Computed values

| crystal | theory | remark | reaction energy (each species adsorbed separately) [eV] |
|---|---|---|---|
| the reaction SiBr3I* → SiBr2I* + Br* on Si-terminated Mo3Si(110) | optB88-vdW//rev-vdW-DF2 | not checked against measurements | -1.60 |